{"compound": "Ga7AlAs8", "space_group": "P3m1", "system": "Fe substituting for Ga (site 2 of 7), 1 in 21", "method": "DFT (r2SCAN)", "total magnetic moment per cell [μ_B]": 4.999, "maximum local spin moment [μ_B]": 3.594}
{"compound": "ilmenite nickel titanium oxide", "system": "niobium replacing titanium, 1 in every 8 substituted", "method": "DFT-PBEsol", "remark": "not the ground state", "total magnetic moment per cell [μ_B]": 15, "maximum local spin moment [μ_B]": 1.470}
{"compound": "HfV2MoO6", "space_group": "R3", "system": "Ti substituting for V (site 1 of 2), 1 in 8", "method": "vdW-DF-C09", "remark": "doubtful", "total magnetic moment per cell [μ_B]": 7, "maximum local spin moment [μ_B]": 1.970}
{"compound": "Au1 La1 Pb1", "space_group": "Cmc2_1", "system": "cerium replacing lanthanum, 1 in every 8 substituted", "method": "r²SCAN+rVV10", "total magnetic moment per cell [μ_B]": 1.001, "maximum local spin moment [μ_B]": 1.018}
{"compound": "Ga4Al2N3P3", "space_group": "R3", "system": "neutral Ga vacancy (next to 3 N and 1 P), 24-atom cell", "method": "WC", "total magnetic moment per cell [μ_B]": 0.996, "maximum local spin moment [μ_B]": 0.098}
{"compound": "MgZn3Sn2O8", "space_group": "Imm2", "system": "Cu substituting for Zn (6-fold site), 1 in 6", "method": "DFT-PBEsol", "total magnetic moment per cell [μ_B]": 1, "maximum local spin moment [μ_B]": 0.614}
{"compound": "ordered Hf0.6Ti0.4S2", "system": "chlorine replacing sulfur (site 3 of 5) in a sheet, 1 in every 20 substituted", "method": "vdW-DF", "remark": "doubtful", "total magnetic moment per cell [μ_B]": 0.327, "maximum local spin moment [μ_B]": 0.204}
{"compound": "Mo2 O9 Zn3", "space_group": "P2_1/m", "system": "germanium replacing molybdenum (site 2 of 2), 1 in every 4 substituted", "method": "DFT (r2SCAN)", "total magnetic moment per cell [μ_B]": 2, "maximum local spin moment [μ_B]": 0.645}